Simulation summary

ordered W0.25Mo0.75Te2 (space group P-6m2), neutral vacancy on the Te sublattice (site 1 of 4), 36-atom cell, from the pure elements / LDA (remark: doubtful: it includes the strain energy of another functional's geometry) / defect formation energy 2.50 eV
ScInN2 (space group C2/m) / r2SCAN+D3(BJ) / computed band gap 1.85 eV
ZrMoS4 (zirconium molybdenum sulfide) (space group Pmma), 2D form, 1 layer / LDA / density of states within about 0.2 eV of the Fermi level 0.584 states/eV per atom
LiNbO3-type magnesium metasilicate, neutral vacancy on the Si sublattice, 40-atom cell / r2SCAN / net spin moment of the cell 3.999 μB / largest spin moment on one atom 0.480 μB
SnSi2O6 (space group C2) / PBE (remark: doubtful: it includes the strain energy of another functional's geometry) / energy of formation -2.25 eV per atom
TaNb5As6 (tantalum niobium arsenide) (space group P-6m2), neutral vacancy on the As sublattice (site 3 of 3), 36-atom cell / LAK / density of states within about 0.4 eV of the Fermi level 0.294 states/eV per atom
hafnium nitride chloride (space group Pmmn), 2D form, 2 layers / PBE+D3(BJ) / cleavage energy 0.25 J/m²
LaCo2B2 (lanthanum cobalt boride) (space group I4/mmm), (100) facet, 7.1 Å film / PBE / density of states within about 0.2 eV of the Fermi level 0.726 states/eV per atom
VTaC2 (vanadium tantalum carbide) (space group P4/mmm), neutral interstitial N, 32-atom cell / PBEsol / largest shift of a host atom 0.369 Å
intermetallic Ti2FeCo2Ga (space group Cmcm) / PBE / density 7.179 g/cm³ / mean distance to the nearest neighbour 2.464 Å / lattice constant a 4.896 Å / lattice constant b 8.285 Å / lattice constant c 7.737 Å / mean distance from Fe to its 12 nearest neighbours 2.613 Å
B20 nickel monosilicide (space group P2_13) / vdW-DF-C09 / density of states within about 0.2 eV of the Fermi level 0.326 states/eV per atom
TaNb2N3 (tantalum niobium nitride) (space group P-6m2), vanadium incorporated on the Ta sublattice, 1 in 4 / PET-OMat-S (machine-learned potential) / substitution energy 0.18 eV
InGa2As2Sb (space group P3m1) / PBEsol / energy of formation -0.15 eV per atom
rock-salt magnesium selenide(110) (space group Fm-3m), 7.8 Å film / HSE06 / computed smallest direct gap 2.163 eV [experimental value: bulk MgSe (zinc blende, F-43m): band gap 4.05 eV (300 K)]
rhombohedral GeSe (space group R3m), neutral Se vacancy, 32-atom cell, Se-rich / PET-OMAD-S (machine-learned potential) / defect formation energy 2.04 eV
In3GaTe2Se2 (space group Cm), 2D form, 2 layers / LDA (remark: doubtful) / ionization potential 5.29 eV
TaMoS4 (tantalum molybdenum sulfide) (space group P-6m2), Re incorporated on the Mo sublattice, under -1.2% of biaxial strain in the (0001) plane, 1 in 4 / PBE (remark: doubtful: it includes the strain energy of another functional's geometry) / substitution energy 1.28 eV
W2MoGe2Si4 (space group C2/m) / PET-OMat-S (machine-learned potential) / bulk modulus 194 GPa
Zr3Ge3N8 (space group R3), neutral vacancy on the N sublattice (next to 1 Ge), 28-atom cell, from the pure elements / PBEsol / defect formation energy 2.21 eV
AlSb (space group F-43m), (110) surface, 13.2 Å film / PBE / surface energy 0.55 J/m²
AgCu (space group R-3m), (11-20) surface, 6.9 Å film / WC (remark: doubtful: the k-mesh, or the interpolation on it, may be too coarse) / work function 4.15 eV
roquesite (copper indium sulfide), (110) facet, 7.9 Å film / PBEsol / ionization potential 5.00 eV [experimental value: CuInS2 (I-42d): ionisation energy 5.05 eV]
intermetallic ScNi2 (space group Fd-3m), neutral interstitial N, 24-atom cell / r2SCAN / density of states within about 0.4 eV of the Fermi level 0.655 states/eV per atom
PdNiGeSi(010) (space group Pmc2_1), 11.9 Å film / PBEsol / density of states within about 0.2 eV of the Fermi level 0.444 states/eV per atom